Calculated properties

## orthorhombic Al₄InP₃Sb₂ in Imm2, no. 44
r²SCAN+rVV10 results
remark: doubtful: it includes the strain energy of another functional's geometry
ΔH_mix relative to In₅P₃Sb₂ (Imm2) and Al₅P₃Sb₂ (Imm2): 12.02 meV per atom